orthorhombic RbNaMnO3 (rubidium sodium manganese oxide) (Cmcm)
functional: PBE+U
maximum spin magnetic moment on a single atom: 2.980 μ_B

1T-vanadium disulfide (P-3m1), on the lattice of TiS2
functional: rev-vdW-DF2
average nearest-neighbor distance ⟨d_NN⟩: 2.393 Å
mean distance d_avg of the 6 nearest atoms from the V site: 2.393 Å

orthorhombic FeNiB (iron nickel boride) (Ima2), -2.4% uniaxial strain along [010]
functional: PET-OMat-S (machine-learned potential)
total energy per atom referenced to zero strain: 4.623 meV/atom
axial stress under uniaxial loading (tensile positive): -7.014 GPa

hexagonal RuSi (ruthenium monosilicide) (P63/mmc), started as wurtzite
functional: SCAN
average volume per atom: 17 A^3/atom

trigonal InAlSb2 (indium aluminum antimonide) (P3m1)
functional: DFT (LDA)
electron effective mass m*: 0.03 m₀

HfZrS4 (hafnium zirconium sulfide), sheet, -1% biaxial strain in its plane
functional: DFT (LDA)
total energy per atom referenced to zero strain: 2.527 meV/atom
average in-plane stress σ_2D (+ tensile, − compressive): -1.031 N/m

monoclinic MgHg2ZnSe4 (magnesium mercury zinc selenide) (C2)
functional: DFT-HSE06
calculated band gap E_g: 1.2 eV

HfZrMoN3 (I4mm)
functional: MACE-MPA-0 (machine-learned potential)
average volume per atom: 12 A^3/atom